Task: estimate the PBEsol on HSE06 geometries result for lanthanum incorporated on the hafnium sublattice adjacent to carbon incorporated on the oxygen sublattice in monoclinic HfO$_{2}$ (charge +2, spin 1/2, on the O site with 3 Hf at a mean 2.08 Å, about C1 symmetry, nucleus: Hf with 7 O at 2.04 to 2.26 Å and 1 C at 2.47 Å, 2.47 Å from the atom with the most spin).
Answer: spin density integrated over the atom's Voronoi cell 0.047 electrons

Task: estimate the DD-PBE0 on HSE06 geometries result for a silicon antisite on the carbon site adjacent to scandium incorporated on the silicon sublattice in 4H-SiC (4H polytype, charge 0, spin 1/2, on the quasi-cubic site of C and the quasi-cubic site of Si, about C3v symmetry, nucleus: Si with 3 Si at 2.17 to 2.18 Å and 1 Sc at 2.53 Å, part of the defect and with the most spin).
Answer: spin density integrated over the atom's Voronoi cell 0.453 electrons

Q: What does DD-PBE0 on HSE06 geometries give for Zn on Si's site next to interstitial Co in diamond cubic Si in Fd-3m (charge -1, spin 1, about C3v symmetry, nucleus: Si with 3 Si at 2.34 Å, 1 Zn at 2.43 Å and 1 Co at 2.65 Å, 2.65 Å from the atom with the most spin, mean of 3 alike)?
A: The spin density integrated over the atom's Voronoi cell is 0.036 electrons.

Task: estimate the r2SCAN on HSE06 geometries result for zirconium incorporated on the aluminum sublattice adjacent to nitrogen incorporated on the oxygen sublattice in alpha-Al$_{2}$O$_{3}$ (charge -1, spin 1/2, about C1 symmetry, nucleus: Zr with 1 N at 2.06 Å and 5 O at 2.07 to 2.22 Å, part of the defect and with the most spin).
Answer: spin density integrated over the atom's Voronoi cell 0.686 electrons

Task: estimate the DD-PBE0 on HSE06 geometries result for zinc incorporated on the hafnium sublattice in ordered Hf$_{0.5}$Zr$_{0.5}$O$_{2}$ in Pc, monoclinic (polar orthorhombic phase, Hf and Zr in alternate (001) planes, charge -1, spin 1/2, about C1 symmetry, nucleus: Zn with 6 O at 2.09 to 2.26 Å, part of the defect, 2.09 Å from the atom with the most spin) (remark: this charge is never the stable one).
Answer: spin density integrated over the atom's Voronoi cell -0.002 electrons

Task: estimate the DD-PBE0 on HSE06 geometries result for Hf on Ge's site next to P on Ge's site in α-quartz GeO2 in P3121 (charge 0, spin 1/2, about C1 symmetry, nucleus: P with 4 O at 1.53 to 1.56 Å, part of the defect, 3.55 Å from the atom with the most spin) (remark: this charge is never the stable one).
Answer: spin density integrated over the atom's Voronoi cell 0.002 electrons

Task: estimate the DFT-HSE06 result for nitrogen on a lattice site adjacent to aluminum on a lattice site in Ge-I (at the measured lattice, charge -1, spin 1/2, about Cs symmetry, nucleus: Ge with 4 Ge at 2.45 Å, 6.22 Å from the atom with the most spin) (remark: this charge is never the stable one).
Answer: spin density integrated over the atom's Voronoi cell 0.019 electrons, s-orbital spin population in the atom's PAW sphere 0.003 electrons and l = 1 component of the spin population in the atom's PAW sphere 0.008 electrons

Q: What does r2SCAN on HSE06 geometries give for titanium incorporated on the silicon sublattice adjacent to phosphorus incorporated on the silicon sublattice in β-Si$_{3}$N$_{4}$ (charge -2, spin 1/2, about C1 symmetry, nucleus: Ti with 4 N at 1.93 to 1.99 Å, part of the defect and with the most spin)?
A: The spin density integrated over the atom's Voronoi cell is 0.802 electrons.

Q: What does DFT-HSE06 give for vanadium incorporated on the lanthanum sublattice in hexagonal La$_{2}$O$_{3}$ (charge 0, spin 1, about C3v symmetry, nucleus: V with 4 O at 1.91 to 1.97 Å, part of the defect and with the most spin)?
A: The spin density integrated over the atom's Voronoi cell is 1.863 electrons, the s-orbital spin population in the atom's PAW sphere is 0.012 electrons, the l = 1 component of the spin population in the atom's PAW sphere is 0.009 electrons and the d-orbital spin population in the atom's PAW sphere is 1.812 electrons.

Q: What does r2SCAN on HSE06 geometries give for rhenium incorporated on the tin sublattice in rutile SnO$_{2}$ in P4$_{2}$/mnm, tetragonal (charge +2, spin 1/2, about D2h symmetry, nucleus: Re with 6 O at 1.89 to 1.94 Å, part of the defect and with the most spin)?
A: The spin density integrated over the atom's Voronoi cell is 0.740 electrons.

Q: What does DFT-HSE06 give for a missing hafnium atom adjacent to fluorine incorporated on the oxygen sublattice in HfSiO$_{4}$ in I4$_{1}$/amd, tetragonal (charge 0, spin 1/2, about C1 symmetry, nucleus: F with 1 Si at 1.62 Å and 1 Hf at 2.46 Å, part of the defect, 3.14 Å from the atom with the most spin) (remark: this charge is never the stable one)?
A: The spin density integrated over the atom's Voronoi cell is 0.001 electrons.

Q: What does r2SCAN on HSE06 geometries give for manganese incorporated on the silicon sublattice in zinc-blende Si$_{0.5}$Ge$_{0.5}$ in F$\bar{4}$3m, cubic (an ordered alloy, charge +1, spin 1, about Td symmetry, nucleus: Ge with 3 Si at 2.39 Å and 1 Mn at 2.51 Å, 2.51 Å from the atom with the most spin, mean of 4 alike) (remark: may be spin-contaminated)?
A: The spin density integrated over the atom's Voronoi cell is -0.174 electrons.

Q: What does DFT-HSE06 give for iridium incorporated on the gallium sublattice in wurtzite GaN (charge +1, spin 1/2, about Cs symmetry, nucleus: Ir with 4 N at 1.97 to 2.00 Å, part of the defect and with the most spin)?
A: The spin density integrated over the atom's Voronoi cell is 0.572 electrons, the s-orbital spin population in the atom's PAW sphere is 0.021 electrons, the l = 1 component of the spin population in the atom's PAW sphere is 0.018 electrons and the d-orbital spin population in the atom's PAW sphere is 0.483 electrons.

Q: What does r2SCAN on HSE06 geometries give for tantalum incorporated on the zirconium sublattice adjacent to nitrogen incorporated on the oxygen sublattice in baddeleyite (ZrO$_{2}$) (charge -1, spin 1/2, on the O site with 4 Zr at a mean 2.21 Å, about C1 symmetry, nucleus: Ta with 6 O at 2.06 to 2.26 Å and 1 N at 2.11 Å, part of the defect and with the most spin)?
A: The spin density integrated over the atom's Voronoi cell is 0.521 electrons.